DFT results

compound & system & method & remark & ΔE_seg from the slab center, negative if favorable [eV per Sm] \\
\hline
free-standing Hf0.5Zr0.5O2 slab (parent phase: tetragonal P42/nmc, orientation: (101), cation layers: 6) & indexed on a 3.6 × 3.6 × 5.2 Å cell, Hf and Zr in alternate planes, bare, doped with 2 Sm for Hf and 1 O vacancy per 45 Å² cell, dopants in the second cation layer & one-shot HSE06 on r2SCAN+rVV10 orbitals and geometries & the same calculation in r2SCAN+rVV10 missed its lab check; the doped film is only metastable with the dopants in the middle; includes a rearrangement of a face with the dopants in the middle & -0.523 \\